Crystal; Symmetry; Case; Functional; Remark; Result
unsupported (001) nanosheet comprising 6 cationic layers of orthorhombic Pca21-Hf₀.₅Zr₀.₅O₂; -; polarization along the c axis, alternating Hf/Zr layers, per 26 Å² surface cell: 3 adsorbed H₂O per side, 1 H⁺ moved from the positive to the negative side; r2SCAN on r2SCAN+rVV10 geometries; "not checked against measurements; some molecules are loosely bound and turn easily; sensitive to the arrangement of H"; vacuum level at the polarization's positive face minus that at its negative face 0.93 eV
gas-phase dissociation BMe2Br⁻ → BMe2 + Br⁻; -; -; ωB97M-V//ωB97X-D3(BJ); "not checked against measurements; the ion is at best metastable"; dissociation energy at 0 K 1.02 eV
NiAl(110) with 4.3 F per nm² on its terrace; -; etch step *AlF2 + *F → AlF3(g) (the Al is an adatom, and takes F from the terrace), 0.92 nm² cell; r2SCAN+rVV10; -; zero-point correction to the reaction energy (to the separated products) -0.01 eV
IrAl; Pm3̄m; P bound to the Ir vacancy, P coordination: 8 Al + 6 Ir, vacancy E_f included, P ref.: PH₃ with H₂ evolved, Ir ref.: pure element; RPBE on rescaled r2SCAN geometries; "not checked against measurements; the real crystal is probably full of vacancies, unlike this ideal one"; "solution energy (without zero-point energy) 3.27 eV; solution energy (with zero-point energy from r2SCAN) 3.08 eV"
B occupying a Si site at the coincidence-site-lattice Σ5 (210)[001] symmetric tilt boundary in fluorite NiSi₂; -; solute coverage of one atom per 1.30 nm²; r2SCAN meta-GGA; "not checked against measurements; the fracture surfaces are metastable; the cut leaves faces that lie above the crystal's plain ones"; "Rice-Wang change in the work of separation per solute atom (negative if embrittling) (solute left where the cleavage finds it) 0.80 eV; change in the work of separation per area (solute left where the cleavage finds it) 0.10 J/m²; free-surface segregation energy from a substitutional site in bulk NiSi2 (negative if bound) (solute left where the cleavage finds it) -0.35 eV"
C; Fd3̄m; (111)[112̄] shear at a constant hydrostatic pressure of 4 GPa, other stress components relaxed, stress and strain relative to the hydrostatic state; r2SCAN meta-GGA; -; "volume change (at 21% shear strain) 1.0 %; volume change (at 24.5% shear strain) 1.3 %; volume change (at 28% shear strain) 1.5 %; volume change (at 31.5% shear strain) 2.0 %; volume change (at 33.2% shear strain) 2.3 %"
Si(100)-(2×1) with two Cl atoms per dimer, one at each end; -; "F atom (bonded to Si of the surface; F-surface Si 1.58 Å; one of 2 alike) of reacted NF3 (split into N (on Si) and 3 × F (on Si)), adsorbed at an areal density of 0.85/nm²"; HSE06 ΔSCF on r2SCAN+rVV10 geometries; other products may be lower; core-level F 1s binding energy (from the vacuum level of the adsorbate-free surface, calibrated to one measured line) 691.75 eV
MoSi₂; I4/mmm; tin substitutional on molybdenum; RPBE + defect scattering theory; "not checked against measurements; only the initial slope, as a whole at.% may add far less; may not be converged with the cell's size"; residual resistivity in the dilute limit (averaged over directions) 301 μΩ cm per at.%
the gas-phase reaction SiCl3(CH2CH2CH3) + Si(NH2)4 → SiCl2(NH2)(CH2CH2CH3) + SiCl(NH2)3; -; "second reactant: a molecular model of an amino group; surface modeled: silicon nitride"; transition-state theory with Eckart tunneling on ωB97M-V//ωB97X-D3(BJ); "not checked against measurements; part of the path wasn't followed, so the barrier may be higher; another path may be far faster"; "log10 of the rate constant in cm³ molecule⁻¹ s⁻¹ (100 °C, high-pressure limit) -25.2; log10 of the rate constant in cm³ molecule⁻¹ s⁻¹ (200 °C, high-pressure limit) -23.2; log10 of the rate constant in cm³ molecule⁻¹ s⁻¹ (300 °C, high-pressure limit) -21.9; log10 of the rate constant in cm³ molecule⁻¹ s⁻¹ (400 °C, high-pressure limit) -21.0"
Si0.5Ge0.5(100)-(2×1), with one H on each dimer atom; -; reaction AsH3 → AsH2* + H* (opening one of the surface's Si-Ge bonds), 1.22 nm² cell, gas at 10 Pa; transition-state theory on ωB97M-V//r2SCAN+rVV10; "r2SCAN+rVV10 missed its lab check on sticking probabilities; one random arrangement of the alloy"; log10 of the rate constant of the reaction from the adsorbed state in s⁻¹ (250 °C) -8.0
wurtzite AlN; P63mc; interstitial H, charge 0, spin 1/2, about C3v symmetry, nucleus: N with 4 Al at 1.88 to 1.92 Å and 1 H at 2.11 Å, 2.11 Å from the atom with the most spin, mean of 3 alike; r2SCAN on HSE06 geometries; this charge is never the stable one; "quadrupole coupling eQVzz/h of ¹⁴N 0.19 MHz; net spin on the atom (in its Voronoi cell) 0.066 electrons"
amorphous SiBCN with 8% H (modelled as Si28B24N54C8H10); -; one NH3 molecule, at one cell's bottleneck, in a ring of 6 Si, 3 B, 2 C and 7 N atoms, centred 1.44 Å from the nearest atom of the undisturbed glass, closest contact N to H 1.99 Å; r2SCAN on r2SCAN+rVV10 geometries; "not checked against measurements; the glass is a bond-switching model; for the intact gas, which may also react with the glass"; barrier to permeation (highest point of the easiest path through the glass, relative to the free gas) 0.87 eV
reaction ScCp2* → Sc(cyclo[CCHCHCHCH])(Cp)* + H* on Al/Sc-terminated Al3Sc(111); -; -; r2SCAN+rVV10//rev-vdW-DF2; this method puts whole depositions too far uphill; reaction energy (each species adsorbed separately) -0.52 eV
clean ruthenium (0001) surface; -; "reaction RuO4 → RuO3* + O* at a full inhibitor layer of ethanol (bound by EtOH → C2H5O* + ½ H2; 5.7 per nm²), less one molecule per cell,, 1.57 nm² surface unit cell"; rev-vdW-DF2//r2SCAN+rVV10; "not checked against measurements; an unconfirmed saddle; other bonds change too; the inhibitors move aside, over an unknown barrier"; "transition-state energy (relative to the separated reactants) -4.41 eV; shift of the transition-state energy by the inhibitor (inhibited less uninhibited surface, each at its best site) 0.13 eV"
C2H6 adsorbed on bare monoclinic ZrO2(-111); -; coverage 0.75 per nm², intact; HSE06-D3//r2SCAN+rVV10; -; adsorption energy (negative if bound) -0.45 eV
AlMe2Cl adsorbed on bare Ti(0001); -; coverage 0.84 per nm², intact; rev-vdW-DF2; "the same calculation in r2SCAN+rVV10 missed its lab check; the program warned about an electronic state; counts from the monomer, though the vapour can be largely dimers; at best metastable, as a reacted form is lower in r2SCAN+rVV10"; adsorption energy (negative if bound) -2.37 eV
gaseous GeCl2(OMe); -; name: dichloro(methoxo)germanium; r2SCAN-D4//ωB97X-D3(BJ); not checked against measurements; "vertical ionization energy 9.08 eV; adiabatic ionization energy 8.12 eV; vertical electron affinity 2.31 eV; adiabatic electron affinity 3.36 eV; anion vertical detachment energy 4.11 eV"
TiO₂:Al,Ta (α-PbO₂ type, 4 Al_Ti + 4 Ta_Ti per 8 f.u.); -; most stable of the configurations tested, unstressed; DFT-LDA; "the same calculation in r2SCAN+rVV10 missed its lab check; these methods wrongly put other TiO2 phases below rutile; the α-PbO2-type cell's phonons weren't tested"; energy relative to the rutile phase -104.4 meV per formula unit
adsorbate-free Co(0001); -; "C atom (in C7H10Pt; bonded to H and 2 C; one of 2 alike) of reacted Pt(MeCp)Me3 (split into C7H10Pt (on Co) and 2 × CH3 (on Co)), adsorbed at an areal density of 1.19/nm²"; r2SCAN+rVV10; other products may be lower; "bond length C-H 1.08 Å; shortest bond length C-C 1.37 Å; longest bond length C-C 1.45 Å; height above the adsorbate-free surface's top heavy atom 3.7 Å"
gas-phase dissociative electron attachment e⁻ + Ti(OtBu) → Ti⁻ + OtBu; -; -; CCSD(T)//ωB97X-D3(BJ); "not checked against measurements; a ground state's spin is unsure; spin-contaminated"; thermochemical threshold energy at 0 K 4.33 eV
gas-phase reaction BeCl2 → BeCl + Cl; -; -; a collision-limit estimate on ωB97M-V//PBE0-D3(BJ); not checked against measurements; "log10 of an upper bound on the high-pressure rate constant in s⁻¹ (200 °C) -44.0; log10 of an upper bound on the high-pressure rate constant in s⁻¹ (300 °C) -33.5; log10 of an upper bound on the high-pressure rate constant in s⁻¹ (400 °C) -26.0"
the reaction HCOOH* + Br* → HCOO* + HBr* on Mo(110); -; -; optB88-vdW//rev-vdW-DF2; not checked against measurements; reaction energy (each species adsorbed separately) 1.45 eV
α-quartz SiO2(0001) with 9.7 geminal silanols per nm²; -; recoil ejection of O from the surface, O atom 1.51 Å below the topmost atom, with 2 O-Si bonds to the surface, 12.93 eV recoil along the outward surface normal, 1.44 nm² cell, 0 K, single trajectory; r2SCAN molecular dynamics; -; "greatest force pulling the O back 6.34 eV/Å; rise of the O at the greatest force 0.98 Å; angle of its flight from the normal (as the O comes clear) 17 degrees; kinetic energy of its lateral motion (as the O comes clear) 0.06 eV; kinetic energy of the slab (as the O comes clear) 1.49 eV; largest displacement in the slab (as the O comes clear) 0.90 Å"
gas-phase ligand-exchange intermediate (reactants TaBr₅ + Al(CH₃)₂Cl, products TaBr₄Cl + Al(CH₃)₂Br); -; singlet state, old and new bonds both present; PW6B95-D3(BJ)//ωB97X-D3(BJ); not checked against measurements; enthalpy at 298 K relative to the separated reactants -99.7 kJ/mol
a-In-Ga-O (cation ratio In:Ga = 1:1); -; "O atom (neighbours In at 2.09 Å (which has 6 O), In at 2.11 Å (6 O), In at 2.24 Å (5 O), In at 2.26 Å (6 O); 3.19 Å from the defect) at an O vacancy (charge +2; the missing O was bonded to 1 In and 2 Ga; nearest metals Ga at 1.9 Å, In at 2.5 Å, Ga at 2.7 Å, In at 3.4 Å and Ga at 3.5 Å)"; r2SCAN ΔSCF; "not checked against measurements; a learned potential made the glass; includes a lasting rearrangement of the glass; without the cell's charged background, about 0.2 eV higher per unit of positive charge"; core-level O 1s binding-energy shift (relative to its element's mean in the defect-free film) 0.07 eV
two-atom system of uncharged Co and Cs in free space; -; lowest-energy electronic solution found, interaction potential in units of the bare nucleus–nucleus Coulomb energy; scalar-relativistic r2SCAN; not checked against measurements; "screening function (0.7 Å apart) 0.0225; screening function (0.8 Å apart) 0.0155; screening function (0.9 Å apart) 0.0105"
amorphous In-Ga-Zn oxide (In:Ga:Zn = 1:3:2); -; O atom (bonded to 1 Ga and 2 Zn at 1.80 to 1.94 Å) (the lower in coupling of 2 such), defect-free, quenched sample 4; r2SCAN with semicore states; "such values missed their lab check; a learned potential made the glass"; quadrupole coupling C_Q of ¹⁷O 5.10 MHz
Si_Ru at the Σ5 (210)[001] STGB of CsCl-type RuAl; -; most compressed Ru substitutional site, solute coverage 1/1.19 nm⁻²; r2SCAN meta-GGA; not checked against measurements; segregation energy from a substitutional site in bulk RuAl (negative if bound) 0.30 eV
the 180° domain wall on (110) in tetragonal BaTiO3; -; at -1.5% biaxial strain across the polar axis; r2SCAN meta-GGA; the same calculation in r2SCAN+rVV10 missed its lab check; wall width 2ξ of a tanh profile 3.1 Å
solid Hf(thd)3(NO3); -; molecular crystal, space group P-1, 2 formula units per primitive cell, an ordered model of a disordered crystal; rev-vdW-DF2; -; density 1.410 g/cm³
PdIn; Pm-3m; (110) top surface, current along [001], single crystal with fully diffuse surfaces; r2SCAN + a Boltzmann size-effect model; "not checked against measurements; its bulk resistivity comes from a calculation that missed its lab check"; "square-wire resistivity at 295 K (5 nm wide) 28.9 μΩ cm; square-wire resistivity at 295 K (10 nm wide) 19.8 μΩ cm; square-wire resistivity at 295 K (20 nm wide) 14.9 μΩ cm"
two-atom system of uncharged Cr and Pd in free space; -; lowest electronic state found, positive when Pd carries the partial positive charge; scalar-relativistic r2SCAN; -; "dipole moment (0.6 Å apart) -2.63 D; dipole moment (0.7 Å apart) -2.06 D; dipole moment (0.8 Å apart) -2.02 D; dipole moment (0.9 Å apart) -2.11 D; dipole moment (1 Å apart) -2.04 D; dipole moment (1.1 Å apart) -1.90 D"